Relaxed structures from a DFT study of randomly placed Mo atoms on Ru sites in Ru (P63/mmc); 12.0 per 100 lattice sites

They can include metastable forms, forms that only their symmetry keeps from distorting, and reference structures, such as a clean host or a free molecule. Many lattices were held, and may come from another functional. Learned potentials proposed many of the starting structures, and made any amorphous part.

A periodic cell (23 Mo and 169 Ru atoms), relaxed in PBEsol with the lattice free:
192
Lattice="5.4003 -9.3534 -8.5383 10.799 -0.0007 8.5382 -5.3967 -9.3489 8.5356" pbc="T T T"
Mo 6.731 -8.581 -5.365
Ru 5.388 -10.924 -5.346
Ru 4.034 -8.585 -5.336
Ru 2.702 -12.472 -3.212
Ru 5.39 -12.478 -3.219
Ru 6.739 -10.15 -3.224
Ru 4.057 -10.13 -3.188
Ru 9.419 -10.137 -3.229
Ru 2.69 -7.793 -3.209
Ru 5.374 -7.779 -3.211
Mo 8.12 -7.808 -3.199
Ru 4.048 -5.459 -3.196
Ru 2.711 -15.59 -1.078
Ru 1.37 -13.261 -1.073
Ru 4.043 -13.255 -1.071
Ru 6.742 -13.26 -1.09
Ru 2.697 -10.936 -1.08
Ru 5.393 -10.926 -1.078
Ru 8.088 -10.917 -1.084
Ru 1.343 -8.557 -1.063
Ru 4.03 -8.575 -1.066
Mo 6.739 -8.581 -1.058
Ru 9.454 -8.559 -1.05
Ru 2.705 -6.234 -1.083
Ru 5.392 -6.21 -1.058
Ru 8.092 -6.213 -1.05
Mo 1.356 -3.893 -1.07
Ru 4.05 -3.903 -1.087
Mo 10.772 -10.915 -1.04
Mo 12.147 -8.531 -0.998
Ru 6.725 -14.821 1.037
Ru 2.698 -12.483 1.038
Mo 4.043 -10.147 1.024
Ru 1.35 -0.796 1.046
Ru 2.708 -17.155 1.056
Ru -0.007 -17.137 1.06
Ru 1.346 -14.824 1.058
Ru 4.053 -14.813 1.064
Mo 0.015 -12.481 1.117
Ru 5.399 -12.492 1.066
Mo 8.073 -12.453 1.051
Mo 10.841 -12.509 1.063
Ru 1.351 -10.107 1.067
Ru 6.748 -10.119 1.075
Ru 9.43 -10.116 1.077
Ru 12.176 -10.126 1.085
Ru 14.853 -10.131 1.086
Ru -0.003 -7.798 1.066
Ru 2.682 -7.778 1.067
Ru 5.404 -7.778 1.056
Ru 8.103 -7.783 1.078
Ru 10.794 -7.783 1.106
Ru 13.518 -7.785 1.081
Ru 1.348 -5.451 1.069
Ru 4.036 -5.45 1.062
Ru 6.748 -5.447 1.064
Ru 9.454 -5.449 1.076
Ru 0.001 -3.116 1.064
Ru 2.696 -3.111 1.068
Ru 5.389 -3.13 1.052
Ru 4.066 -17.926 3.172
Ru 0.004 -15.57 3.196
Ru 2.693 -15.577 3.165
Ru 5.41 -15.593 3.187
Ru 8.104 -15.57 3.187
Ru -1.362 -13.254 3.213
Ru 1.365 -13.266 3.22
Ru 6.763 -13.262 3.205
Ru 9.443 -13.25 3.205
Ru 12.176 -13.259 3.211
Ru 4.045 -13.236 3.184
Ru -0.001 -10.897 3.192
Ru 2.674 -10.924 3.208
Ru 5.412 -10.921 3.2
Ru 8.087 -10.916 3.22
Mo 10.797 -10.897 3.242
Ru 13.52 -10.924 3.214
Ru -1.351 -8.57 3.208
Ru 1.339 -8.575 3.209
Mo 4.02 -8.561 3.193
Ru 6.768 -8.578 3.187
Ru 9.455 -8.555 3.225
Ru 12.145 -8.552 3.203
Ru -0.01 -6.239 3.2
Ru 2.677 -6.224 3.194
Mo 5.386 -6.206 3.229
Ru 8.123 -6.239 3.206
Ru 10.806 -6.219 3.207
Ru 13.502 -6.228 3.212
Ru -1.353 -3.908 3.202
Ru 1.341 -3.891 3.181
Ru 4.027 -3.89 3.183
Mo 6.765 -3.865 3.186
Ru 9.466 -3.901 3.196
Ru 2.696 -1.553 3.184
Ru 5.375 -1.56 3.186
Mo 8.135 -17.156 5.275
Ru 5.406 -17.147 5.325
Ru 1.322 -14.807 5.342
Mo 4.071 -14.814 5.331
Ru 12.171 -14.82 5.331
Ru -0.005 -12.472 5.323
Ru 2.674 -12.464 5.342
Ru 10.824 -12.488 5.341
Ru -2.695 -12.449 5.328
Ru 8.12 -12.443 5.333
Ru -1.363 -10.127 5.332
Ru 1.346 -10.125 5.342
Mo 4.012 -10.129 5.345
Ru 12.181 -10.107 5.327
Ru -2.686 -7.792 5.339
Ru -0.002 -7.791 5.322
Ru 5.418 -7.796 5.348
Ru 8.095 -7.782 5.34
Ru 10.803 -7.782 5.34
Ru -1.344 -5.457 5.336
Ru 1.335 -5.458 5.312
Ru 4.025 -5.458 5.311
Ru 9.458 -5.457 5.335
Ru 12.155 -5.457 5.333
Ru 6.766 -5.444 5.342
Ru 2.69 -3.111 5.332
Ru 5.404 -3.138 5.337
Ru 8.119 -3.12 5.347
Ru 10.803 -3.122 5.326
Mo 6.765 -0.823 5.265
Ru 6.748 -14.804 5.353
Mo 9.481 -14.801 5.361
Mo 5.432 -12.485 5.353
Ru 6.759 -10.108 5.353
Ru 9.428 -10.116 5.35
Ru 2.698 -7.78 5.362
Mo 10.801 -10.901 7.417
Ru 4.035 -3.899 7.445
Ru 9.459 -17.938 7.465
Ru 5.405 -15.566 7.485
Ru 8.1 -15.58 7.491
Ru 10.81 -15.583 7.463
Ru 6.769 -13.255 7.492
Ru 1.356 -13.24 7.473
Ru 4.044 -13.236 7.476
Ru 9.446 -13.237 7.498
Ru -2.69 -10.899 7.459
Ru -0.005 -10.906 7.455
Ru 2.688 -10.915 7.478
Ru 5.41 -10.902 7.492
Ru 8.09 -10.919 7.485
Ru -4.043 -8.575 7.481
Ru -1.35 -8.575 7.453
Ru 1.346 -8.577 7.464
Ru 4.035 -8.576 7.481
Ru 6.769 -8.579 7.479
Ru 9.453 -8.556 7.483
Ru -0.008 -6.244 7.465
Ru 2.686 -6.234 7.475
Mo 5.394 -6.229 7.477
Ru 8.124 -6.241 7.485
Ru 10.799 -6.238 7.478
Ru 6.779 -3.889 7.451
Ru 9.447 -3.906 7.482
Ru 8.12 -1.561 7.477
Ru 10.797 -1.547 7.464
Ru 6.754 -14.801 9.639
Ru 9.454 -14.814 9.608
Ru 2.707 -12.468 9.61
Ru 5.407 -12.473 9.601
Ru 8.096 -12.454 9.618
Ru -1.362 -10.12 9.584
Ru 1.352 -10.15 9.601
Ru 4.045 -10.145 9.584
Ru 6.765 -10.13 9.624
Ru 9.434 -10.122 9.613
Ru -0.023 -7.794 9.567
Mo 2.709 -7.794 9.599
Ru 5.427 -7.8 9.608
Ru 8.111 -7.793 9.604
Ru 4.064 -5.477 9.613
Ru 6.777 -5.477 9.607
Ru 9.458 -5.456 9.602
Ru 8.104 -3.105 9.614
Ru 2.721 -10.899 11.717
Ru 5.415 -10.905 11.734
Ru 8.102 -10.912 11.741
Ru 1.341 -8.574 11.712
Ru 4.081 -8.575 11.74
Ru 5.407 -6.242 11.717
Ru 8.115 -6.241 11.745
Ru 6.764 -13.243 11.755
Ru 6.771 -8.573 11.751
Ru 4.07 -10.14 13.87
Ru 6.77 -10.141 13.876
Ru 5.429 -7.8 13.88

A periodic cell (23 Mo and 169 Ru atoms), relaxed in PBEsol with the lattice free:
192
Lattice="-8.0964 9.3515 -4.2668 -2.6978 4.6743 12.7955 10.7968 9.3528 -0.0003" pbc="T T T"
Ru -6.754 8.555 -3.206
Ru -5.388 10.921 -3.198
Mo -2.695 10.912 -3.191
Ru -4.047 13.266 -3.233
Ru -1.33 13.254 -3.205
Ru 0.019 15.595 -3.224
Ru 2.699 15.582 -3.224
Ru 1.348 17.911 -3.217
Ru -4.043 5.439 -1.1
Ru 1.358 5.441 -1.085
Ru -1.344 5.471 -1.061
Ru -5.381 7.791 -1.092
Ru -2.704 7.799 -1.086
Ru 0.017 7.79 -1.081
Ru 2.699 7.793 -1.069
Ru -6.756 10.13 -1.115
Ru -4.056 10.109 -1.076
Ru -1.337 10.117 -1.067
Ru 1.345 10.129 -1.066
Ru 4.031 10.114 -1.064
Ru 6.756 10.124 -1.06
Ru -5.387 12.487 -1.076
Ru -2.701 12.485 -1.086
Ru 0.007 12.456 -1.08
Ru 2.704 12.462 -1.064
Ru 5.394 12.492 -1.07
Ru 8.086 12.461 -1.075
Mo -1.349 14.828 -1.117
Ru 1.354 14.792 -1.084
Ru 4.043 14.8 -1.082
Ru 2.675 17.125 -1.075
Ru -0.001 17.157 -1.077
Ru -1.335 3.897 1.021
Ru -2.696 6.219 1.027
Ru 5.402 6.242 1.047
Mo -6.769 8.555 0.978
Mo -5.418 10.949 1
Mo -2.694 10.921 1.035
Mo 5.372 10.914 1.042
Ru -6.773 13.255 1.044
Ru -4.05 13.282 1.044
Ru -0.004 1.57 1.064
Ru 1.35 3.898 1.056
Ru 0.019 6.228 1.059
Ru 2.696 6.243 1.06
Mo -1.335 8.524 1.087
Ru 4.055 8.549 1.066
Ru 6.746 8.537 1.062
Ru -4.038 8.572 1.074
Ru 1.378 8.581 1.06
Ru -8.088 10.93 1.068
Ru 0.028 10.907 1.061
Ru 2.694 10.913 1.075
Mo 8.127 10.914 1.097
Ru 1.36 13.248 1.058
Ru 4.024 13.239 1.074
Ru 6.75 13.247 1.075
Mo -1.319 13.268 1.12
Mo 5.405 15.545 1.059
Ru -2.709 15.594 1.066
Ru 0.008 15.595 1.068
Ru 2.686 15.575 1.06
Ru -1.356 17.9 1.076
Ru 1.33 17.914 1.062
Ru 0 3.113 3.186
Ru -4.056 5.438 3.216
Mo -1.348 5.462 3.164
Ru 1.367 5.452 3.172
Ru 4.043 5.46 3.18
Ru -5.384 7.771 3.206
Ru -2.715 7.793 3.181
Ru 0.033 7.79 3.201
Ru 2.704 7.798 3.207
Ru 5.403 7.813 3.186
Ru -4.02 10.112 3.219
Ru 1.338 10.126 3.199
Ru 4.041 10.128 3.204
Ru 6.731 10.115 3.209
Ru 9.471 10.112 3.192
Ru -1.344 10.153 3.207
Ru -8.101 12.47 3.194
Mo -5.379 12.505 3.242
Ru -2.694 12.475 3.23
Ru 0.016 12.457 3.197
Ru 2.693 12.461 3.211
Ru 5.405 12.458 3.195
Ru 8.087 12.477 3.196
Ru -4.04 14.816 3.202
Ru -1.349 14.83 3.203
Ru 1.346 14.802 3.195
Ru 4.041 14.799 3.207
Mo 2.666 17.116 3.238
Ru -2.699 17.153 3.206
Ru -0.012 17.151 3.201
Ru 1.345 19.496 3.216
Mo -6.764 10.135 3.273
Ru -1.333 3.885 5.341
Ru 2.714 6.245 5.335
Mo -1.342 8.603 5.297
Ru 1.37 8.593 5.348
Ru 4.062 8.583 5.335
Ru -2.688 10.927 5.332
Ru 2.702 10.911 5.332
Ru 5.379 10.918 5.325
Mo 8.093 10.909 5.324
Ru -9.435 13.225 5.339
Ru 4.048 13.236 5.328
Ru -6.761 13.254 5.338
Ru -1.339 13.261 5.327
Ru 1.346 13.263 5.326
Ru -2.698 15.6 5.332
Ru 0.009 15.592 5.329
Ru 5.393 15.571 5.323
Ru -4.027 17.935 5.336
Ru -1.346 17.919 5.341
Ru 1.323 17.925 5.344
Ru 0 20.259 5.316
Ru -2.721 6.206 5.352
Mo 0.019 6.199 5.38
Mo -4.081 8.583 5.383
Ru -8.109 10.915 5.36
Ru -5.399 10.922 5.361
Ru 0.018 10.929 5.354
Ru 6.728 13.247 5.353
Ru -4.039 13.27 5.369
Ru -5.387 15.577 5.354
Ru 2.686 15.568 5.379
Ru 4.044 17.914 5.36
Ru -5.395 17.151 7.449
Ru -1.355 5.452 7.473
Ru 1.368 5.47 7.482
Ru -5.417 7.772 7.493
Ru -2.682 7.789 7.458
Ru 0 7.806 7.47
Ru 2.716 7.798 7.46
Ru -6.749 10.124 7.465
Ru -4.036 10.148 7.485
Ru -1.346 10.128 7.469
Ru 1.34 10.134 7.455
Ru 4.059 10.131 7.472
Ru 6.735 10.12 7.469
Ru -8.089 12.459 7.471
Ru -5.395 12.485 7.463
Ru -2.695 12.47 7.47
Ru -0.014 12.468 7.464
Mo 2.7 12.471 7.469
Ru 5.411 12.462 7.461
Ru 8.087 12.478 7.478
Ru -6.734 14.816 7.454
Ru -4.038 14.813 7.476
Ru -1.349 14.813 7.456
Ru 1.333 14.814 7.473
Ru 4.057 14.812 7.469
Ru 6.739 14.802 7.467
Ru -0.008 17.137 7.473
Ru 2.686 17.147 7.463
Ru -2.691 17.153 7.467
Ru -1.343 19.466 7.455
Ru 1.346 19.484 7.473
Ru -0.012 21.807 7.46
Ru -2.708 6.221 9.601
Ru 0.004 6.227 9.586
Mo -4.046 8.572 9.577
Ru -1.352 8.588 9.594
Mo 1.355 8.574 9.6
Ru -8.099 10.897 9.597
Ru -5.411 10.922 9.582
Ru -2.677 10.914 9.604
Ru -0.005 10.917 9.595
Ru 2.722 10.91 9.61
Ru 5.399 10.907 9.593
Ru -6.741 13.242 9.552
Ru -4.051 13.227 9.606
Ru 1.346 13.234 9.593
Ru 4.058 13.228 9.59
Ru 6.744 13.244 9.597
Ru -1.344 13.264 9.588
Ru -2.68 15.596 9.576
Ru -0.01 15.591 9.592
Mo 2.694 15.578 9.614
Ru 5.411 15.567 9.612
Ru -1.346 17.919 9.595
Ru 1.331 17.928 9.583
Ru 4.038 17.931 9.586
Mo -1.344 5.449 11.717
Ru -2.682 7.803 11.734
Ru 1.347 10.145 11.721
Ru 4.057 10.129 11.737
Ru 2.705 12.478 11.709
Ru 5.399 12.472 11.723
Ru 6.745 14.791 11.71
Ru 0.002 7.802 11.752

A periodic cell (23 Mo and 169 Ru atoms), relaxed in PBEsol with the lattice free:
192
Lattice="1.3515 -2.3418 12.7907 -12.147 -7.0169 -0.0003 6.7479 -11.6943 -4.2599" pbc="T T T"
Ru -5.37 -17.16 -3.211
Ru -2.706 -17.17 -3.185
Ru -4.042 -14.818 -3.223
Ru -1.344 -14.843 -3.189
Ru 1.346 -14.828 -3.182
Mo 0.001 -12.505 -3.214
Ru 2.716 -12.463 -3.177
Ru 5.415 -12.49 -3.194
Ru 4.05 -10.126 -3.216
Ru -4.026 -17.947 -1.06
Ru -2.686 -15.607 -1.063
Ru -0.004 -15.596 -1.073
Mo -5.381 -15.546 -1.054
Ru -1.357 -13.268 -1.057
Ru 4.059 -13.273 -1.094
Ru -6.75 -13.239 -1.061
Ru -4.045 -13.246 -1.059
Ru -8.101 -10.894 -1.069
Ru -5.411 -10.916 -1.059
Ru -2.708 -10.914 -1.071
Ru -0.007 -10.916 -1.059
Mo 2.671 -10.923 -1.056
Mo 5.413 -10.931 -1.097
Ru -4.06 -8.562 -1.072
Ru 4.042 -8.552 -1.063
Ru -2.698 -6.235 -1.06
Ru -0.004 -6.214 -1.063
Ru 2.682 -6.226 -1.051
Ru 1.351 -3.894 -1.061
Ru 1.344 -13.277 -1.041
Ru -6.752 -8.573 -1.048
Ru -1.36 -8.573 -1.042
Ru 1.355 -8.558 -1.043
Ru -0.015 -12.48 1.041
Ru -2.7 -3.135 1.045
Ru -2.698 -17.161 1.071
Ru -5.374 -17.143 1.079
Ru -6.756 -14.819 1.089
Ru -4.035 -14.817 1.071
Ru -1.342 -14.828 1.064
Ru 1.341 -14.84 1.093
Ru -8.113 -12.453 1.058
Mo -5.409 -12.504 1.069
Ru -2.684 -12.484 1.084
Ru 2.692 -12.458 1.066
Mo 5.37 -12.47 1.116
Ru -9.453 -10.129 1.065
Ru -6.768 -10.117 1.069
Mo -4.032 -10.112 1.065
Ru -1.341 -10.14 1.062
Ru 1.346 -10.129 1.11
Ru 4.04 -10.132 1.067
Ru -10.791 -7.785 1.055
Ru -8.096 -7.797 1.071
Ru -5.418 -7.787 1.066
Ru -2.702 -7.797 1.074
Ru -0.013 -7.779 1.065
Ru 2.716 -7.779 1.071
Ru -6.749 -5.46 1.063
Ru -4.062 -5.467 1.058
Ru -1.336 -5.451 1.074
Ru 1.345 -5.465 1.07
Ru -0.001 -3.121 1.071
Mo -2.7 -6.224 3.147
Ru -4.034 -17.941 3.204
Ru -1.342 -17.949 3.187
Ru -5.386 -15.575 3.193
Ru -2.7 -15.596 3.194
Ru -0.019 -15.609 3.19
Ru 2.7 -15.622 3.196
Ru -6.758 -13.254 3.227
Ru -4.048 -13.263 3.204
Ru -1.359 -13.268 3.215
Mo 1.345 -13.255 3.157
Ru 4.072 -13.249 3.215
Ru 6.773 -13.234 3.215
Ru -8.08 -10.899 3.183
Ru -5.41 -10.907 3.198
Ru -2.698 -10.909 3.196
Ru -0.026 -10.917 3.194
Ru 2.715 -10.909 3.202
Ru 5.403 -10.905 3.203
Ru -9.446 -8.574 3.195
Ru -6.736 -8.581 3.197
Ru -4.071 -8.572 3.207
Ru -1.361 -8.591 3.197
Mo 1.358 -8.561 3.193
Ru 4.063 -8.569 3.218
Ru -8.091 -6.236 3.197
Ru -5.412 -6.245 3.201
Ru 0.014 -6.219 3.202
Ru 2.705 -6.216 3.204
Ru -4.06 -3.902 3.188
Ru -1.349 -3.882 3.211
Ru 1.373 -3.913 3.181
Ru 0.035 -1.562 3.186
Ru -4.031 -19.495 5.342
Mo -2.689 -17.157 5.319
Ru 0.01 -17.178 5.32
Ru -5.397 -17.148 5.325
Ru -6.741 -14.825 5.34
Ru -4.058 -14.815 5.34
Ru -1.355 -14.802 5.308
Ru 4.043 -14.79 5.334
Ru -8.107 -12.454 5.329
Ru -5.4 -12.47 5.311
Ru -2.713 -12.465 5.34
Ru -0.004 -12.474 5.318
Ru 2.718 -12.47 5.305
Ru 5.399 -12.478 5.331
Ru -9.429 -10.126 5.327
Ru -6.742 -10.141 5.344
Ru -4.062 -10.148 5.324
Ru -1.352 -10.141 5.316
Ru 1.35 -10.141 5.334
Ru 4.055 -10.127 5.313
Ru -10.767 -7.787 5.317
Ru -8.106 -7.806 5.32
Ru -5.419 -7.79 5.338
Ru -0.003 -7.783 5.319
Ru 2.718 -7.788 5.326
Ru -6.744 -5.463 5.315
Ru -4.068 -5.466 5.327
Ru -1.343 -5.469 5.343
Ru 1.346 -5.467 5.326
Ru -2.726 -3.126 5.301
Mo 0.03 -3.145 5.282
Mo 1.345 -14.831 5.393
Mo -2.701 -7.825 5.373
Ru -5.383 -15.596 7.445
Mo -1.354 -13.263 7.434
Ru 1.34 -13.268 7.447
Mo -6.752 -13.244 7.433
Mo 2.712 -10.922 7.431
Ru 5.41 -10.912 7.435
Ru 1.355 -8.556 7.428
Ru -2.717 -6.252 7.448
Ru -1.343 -17.959 7.459
Ru -4.042 -17.938 7.475
Ru -2.713 -15.599 7.472
Ru -0.021 -15.629 7.47
Ru 2.708 -15.635 7.474
Ru -4.061 -13.268 7.466
Ru 4.064 -13.256 7.484
Ru 6.757 -13.241 7.471
Ru -8.091 -10.89 7.465
Ru -5.4 -10.906 7.464
Ru -2.702 -10.899 7.456
Ru -0.027 -10.895 7.467
Ru -9.454 -8.569 7.459
Ru -6.747 -8.585 7.459
Ru -4.071 -8.584 7.477
Ru -1.343 -8.587 7.486
Ru 4.038 -8.574 7.465
Ru -5.396 -6.242 7.468
Ru 0.014 -6.239 7.461
Ru 2.69 -6.24 7.472
Mo -1.349 -3.882 7.488
Ru 1.368 -3.912 7.466
Ru -5.391 -17.167 9.588
Mo -6.75 -14.822 9.624
Ru -4.046 -14.82 9.603
Ru -1.362 -14.818 9.599
Ru -8.106 -12.458 9.599
Ru -5.405 -12.459 9.585
Ru -2.72 -12.469 9.611
Mo -0.016 -12.465 9.636
Ru 2.734 -12.471 9.606
Ru -4.065 -10.15 9.589
Ru 4.068 -10.151 9.613
Ru -9.446 -10.125 9.601
Ru -6.738 -10.149 9.597
Ru -1.373 -10.135 9.598
Mo 1.365 -10.091 9.633
Ru -8.102 -7.82 9.59
Ru -5.411 -7.795 9.596
Ru -2.709 -7.825 9.587
Ru -0.013 -7.798 9.598
Ru 2.696 -7.782 9.591
Ru -4.061 -5.485 9.595
Mo -1.348 -5.491 9.603
Ru 1.357 -5.457 9.6
Ru 0.03 -3.108 9.592
Ru -8.082 -10.911 11.735
Ru -9.435 -8.584 11.709
Ru -6.746 -8.587 11.727
Ru -4.059 -8.587 11.723
Ru -2.71 -6.262 11.722
Ru -5.391 -6.248 11.725
Ru 0.02 -6.24 11.736
Mo -1.344 -3.889 11.724
Ru 1.379 -3.912 11.721
